Crystal	Symmetry	Functional	Formation energy [eV per atom]
CoSb3P6O24	P1	r2SCAN+U	-2.10